Calculated properties

Calculations on α-SrTa2O6(100) on tetragonal AlInP2(100) [zincblende (110)] with r2SCAN+rVV10 with HSE06 band edges yield a VBM of the film relative to the substrate of -4.28 eV and a CBM of the film relative to the substrate of -1.66 eV.
Calculations on cubic scandium fluoride (110) on tetragonal copper gallium sulfide (101) with r2SCAN+rVV10 with HSE06 band edges yield a VBM of the film relative to the substrate of -5.40 eV and a CBM of the film relative to the substrate of 1.21 eV.
With r2SCAN+rVV10 with HSE06 band edges, we obtain for titanium dioxide (101) [I4_1/amd] on triclinic CaGe2O5(10-1) a VBM of the film relative to the substrate of -0.657 eV and a CBM of the film relative to the substrate of -1.73 eV.
With r2SCAN+rVV10 with HSE06 band edges, we obtain for orthorhombic Rb2PtS2(011) on monoclinic zirconium trisulfide (001) a VBM of the film relative to the substrate of 1.23 eV and a CBM of the film relative to the substrate of 1.67 eV.
With r2SCAN+rVV10 with HSE06 band edges, we obtain for tetragonal BST50(110) [perovskite (100)] on cubic lead titanate (100) a VBM of the film relative to the substrate of -0.673 eV and a CBM of the film relative to the substrate of -0.0753 eV.
With r2SCAN+rVV10 with HSE06 band edges, we obtain for half-Heusler yttrium platinum antimonide (110) on cubic zinc selenide (110) a VBM of the film relative to the substrate of 1.73 eV and a CBM of the film relative to the substrate of 0.0280 eV.
With r2SCAN+rVV10 with HSE06 band edges, we obtain for cubic barium fluoride (110) on β-Mg2Si(110), fit 3 a VBM of the film relative to the substrate of -6.69 eV and a CBM of the film relative to the substrate of 1.60 eV.
With r2SCAN+rVV10 with HSE06 band edges, we obtain for α-BaCu2S2(001) on monoclinic ditellurium pentoxide (100) a VBM of the film relative to the substrate of 1.47 eV and a CBM of the film relative to the substrate of 0.168 eV.
Calculations on cubic boron nitride (100) on cubic barium zirconate (100) with r2SCAN+rVV10 with HSE06 band edges yield a VBM of the film relative to the substrate of 1.57 eV and a CBM of the film relative to the substrate of 2.68 eV.
Calculations on P-4m2 AlGaAs2(100) [zincblende (110)] on Fd-3m Ge(110) with r2SCAN+rVV10 with HSE06 band edges yield a VBM of the film relative to the substrate of -0.965 eV and a CBM of the film relative to the substrate of 0.114 eV.
With r2SCAN+rVV10 with HSE06 band edges, we obtain for double perovskite tricalcium tungstate (10-1) on cubic germanium(110), fit 2 a VBM of the film relative to the substrate of -4.00 eV and a CBM of the film relative to the substrate of -0.0511 eV.
With r2SCAN+rVV10 with HSE06 band edges, we obtain for sulvanite-type copper tantalum telluride (110) on tetragonal copper gallium diselenide (101) a VBM of the film relative to the substrate of -0.00130 eV and a CBM of the film relative to the substrate of 0.268 eV.
With r2SCAN+rVV10 with HSE06 band edges, we obtain for Cmcm Ta3N5(001) on I4/m CsAgO(101) a VBM of the film relative to the substrate of 0.444 eV and a CBM of the film relative to the substrate of -0.0547 eV.
Calculations on cubic calcium sulfide (100) on rhombohedral Ba2NF(10-14) with r2SCAN+rVV10 with HSE06 band edges yield a VBM of the film relative to the substrate of -0.576 eV and a CBM of the film relative to the substrate of 0.980 eV.
With r2SCAN+rVV10 with HSE06 band edges, we obtain for hexagonal aluminum nitride (11-20) on tetragonal zirconia(100) a VBM of the film relative to the substrate of 1.51 eV and a CBM of the film relative to the substrate of 1.46 eV.
With r2SCAN+rVV10 with HSE06 band edges, we obtain for cubic Cu3VS4(100) on orthorhombic molybdenum trioxide (100) a VBM of the film relative to the substrate of 2.44 eV and a CBM of the film relative to the substrate of 1.24 eV.
With r2SCAN+rVV10 with HSE06 band edges, we obtain for monoclinic xenon tetrafluoride (10-2) on orthorhombic molybdenum trioxide (100) a VBM of the film relative to the substrate of -0.327 eV and a CBM of the film relative to the substrate of 1.12 eV.
Calculations on orthorhombic InGaN2(010) [wurtzite (10-10)] on monoclinic niobium pentoxide (100) with r2SCAN+rVV10 with HSE06 band edges yield a VBM of the film relative to the substrate of 1.75 eV and a CBM of the film relative to the substrate of -0.760 eV.
Calculations on Imma Ca3GeO(121) on Fm-3m Mg2Sn(110) with r2SCAN+rVV10 with HSE06 band edges yield a VBM of the film relative to the substrate of 0.285 eV and a CBM of the film relative to the substrate of 0.854 eV.
With r2SCAN+rVV10 with HSE06 band edges, we obtain for I-43m Li3NbO4(110) on P31c Ge3N4(10-10) a VBM of the film relative to the substrate of -1.84 eV and a CBM of the film relative to the substrate of -0.184 eV.
Calculations on hexagonal boron nitride (0001) on trigonal magnesium iodide (0001) with r2SCAN+rVV10 with HSE06 band edges yield a VBM of the film relative to the substrate of 0.468 eV and a CBM of the film relative to the substrate of 1.85 eV.
Calculations on Pm-3m CsAu(100) on F-43m InP(100), fit 2 with r2SCAN+rVV10 with HSE06 band edges yield a VBM of the film relative to the substrate of -0.00962 eV and a CBM of the film relative to the substrate of -0.321 eV.
With r2SCAN+rVV10 with HSE06 band edges, we obtain for P-3m1 HfS2(0001) on I4/mmm Na4OI2(001) a VBM of the film relative to the substrate of -0.923 eV and a CBM of the film relative to the substrate of -2.80 eV.
Calculations on rhombohedral KErTe2(11-20) on tetragonal platinum(II) sulfide (112) with r2SCAN+rVV10 with HSE06 band edges (remark: 4f levels left out) yield a VBM of the film relative to the substrate of 0.474 eV and a CBM of the film relative to the substrate of 0.554 eV.